Calculated properties

formula, space group, system, functional, remark, result
orthorhombic manganese tetraboride, Immm, "+1.5% shear, axes [001] and [100]", v2-sregTM, -, N(E) within ~0.2 eV of E_F 0.117 states/eV per atom; spin polarisation near the Fermi level -21.45 %; largest local spin magnetic moment μ_spin 0.620 μB
rhombohedral Ni2CoRuSi8, R-3m, at a pressure of 6 GPa, BEEF-vdW, -, mean atomic volume 13.2 Å³ per atom
orthorhombic Ga7P3As3Sb, Imm2, -, TM, doubtful: it includes the strain energy of another functional's geometry, formation energy per atom -0.27 eV per atom
tetragonal BiCu2Ba2Sb, P-4m2, -, HISS+SOC, -, theoretical VBM–CBM gap 0.00 eV